First-principles data

[rev-vdW-DF2//r²SCAN+rVV10] methylated a-SiO₂ (SiOCH model) with 2.8 Si-CH₃ and 1.4 OH per nm², reaction O-H* + Ru(tmm)(CO)3 → O-Ru(CO)3(tmm·H)* (Ru(tmm)(CO)3 = tricarbonyl(trimethylenemethane)ruthenium) at a full inhibitor layer of methanesulfonic acid (bound by MeSO3H + OH* → CH3SO3* + H2O; 0.7 per nm²), 1.45 nm² of surface per supercell (remark: not checked against measurements; one patch of a glass that a learned potential made; the slab may have a lower form): apparent barrier (transition state vs. separated reactants) = 2.01 eV, ΔE‡ (from the adsorbed state) = 2.42 eV, increase in TS energy caused by the inhibitor, relative to the uninhibited surface, each at its best site = 1.54 eV, reaction energy from the separated reactants to the adsorbed products = 1.05 eV